First-principles data

cubic ZrPtGe [F-43m]
functional: WC
average electron effective mass: 1.14 m_0

beta-cristobalite silicon dioxide [I-42d], -1% biaxial strain in the (001) plane
functional: DFT-LDA
average electron effective mass: 0.55 m_0
experiment: SiO2 (amorphous): electron mass = 0.5 m_e (film, tunnelling effective mass, thermally grown thin oxide, Fowler-Nordheim tunnelling)